Compound, Symmetry, Functional, E_f [eV/atom], experimental value
P4Br3Cl11, R3, r2SCAN+D4, -0.7, -
chalcopyrite LiGaTe2, #122, r2SCAN+D4, -0.7, -
Ba2SnTeS2, Cm, r2SCAN+rVV10, -1.7, -
Cs3 F1 Pt1, #63, r2SCAN, -1.2, -
F3 Rb1 V1, #221, r2SCAN+rVV10, -3.1, -
ordered In0.5Al0.5F2, #5, PBE, -2.9, -
Bi3 Li6 Y1, #164, r2SCAN, -0.7, -
RbNaBe2F6, P-1, r2SCAN, -3.3, -
Ag2FeSnSe4, Pmn21, r2SCAN+rVV10, -0.3, "Ag2FeSnSe4 (phase not stated): formation enthalpy -251.8 kJ/mol, or -0.3262 eV/atom (298 K, EMF of galvanic cells)"
Br1 H3 N1, #160, r2SCAN+D4, -0.3, N2H5Br(HBr) (solid): formation enthalpy -64.8 kcal/mol (298 K)
CrVTe2I, Pnma, r2SCAN+rVV10, -0.5, -
Ge1 Hf1 Ir1, #216, PBE, -0.7, -